Simulation summary

## (HI)(I₂) (space group P1̄)
r2SCAN+rVV10 results
net magnetic moment μ: 0.0 Bohr magnetons per atom

## Rb₂LiNbSe₄ (rubidium lithium niobium selenide) (space group Fddd)
r2SCAN+rVV10 results
net magnetic moment μ: 0.0 Bohr magnetons per atom

## Ir2InB2 (space group Cmmm)
r2SCAN results
net magnetic moment μ: 0.0 Bohr magnetons per atom

## LiBaP3O9·3H2O (space group P-1)
r2SCAN0 results
net magnetic moment μ: 0.0 Bohr magnetons per atom

## TiSbTe (space group Immm)
r2SCAN+rVV10 results
net magnetic moment μ: 0.0 Bohr magnetons per atom

## Zn₂Sb₂O₇ (space group C2/c)
HSE06 results
net magnetic moment μ: 0.0 Bohr magnetons per atom

## ilmenite-type MnGeO3 (space group R-3)
r2SCAN+U results
net magnetic moment μ: 0.0 Bohr magnetons per atom

## Sr₃MgO₄ (strontium magnesium oxide) (space group Amm2)
r2SCAN results
net magnetic moment μ: 0.0 Bohr magnetons per atom

## Zr2TaTe6 (space group C2/m)
r2SCAN results
net magnetic moment μ: 0.0 Bohr magnetons per atom

## K2MnV2O7 (space group P-421m)
r2SCAN+U results
net magnetic moment μ: 0.0 Bohr magnetons per atom

## In₇Te (indium telluride) (space group Cmmm)
vdW-DF-cx results
net magnetic moment μ: 0.0 Bohr magnetons per atom

## intermetallic Ti₄Os₃Be (space group Im3̄m)
r2SCAN results
net magnetic moment μ: 0.0 Bohr magnetons per atom